Calculated properties

The (11-20) surface of rhombohedral KAgF<sub>6</sub> (R-3m, No. 166) (7.7 Å film) was studied in HSEsol, where its ionization potential equals 11.5 eV. Within r2SCAN+D3(BJ), trigonal ScPd<sub>2</sub>AgGa<sub>2</sub> (P-3m1, No. 164) is found to have an energy of formation of -0.6 eV per atom.